First-principles data

Crystal	Symmetry	Case	Method	Lattice constant a [Å]	Unit-cell parameter c [Å]	ρ [g/cm3]	Average nearest-neighbor distance [Å]	Shortest Te nearest-neighbour distance [Å]	Maximum distance from Te to its first-shell neighbors [Å]
tetragonal MgZnTe2 (magnesium zinc telluride)	P-4m2, tetragonal	-0.75% (001) biaxial strain	r2SCAN	4.398	12.78	4.633	2.704	2.661	2.777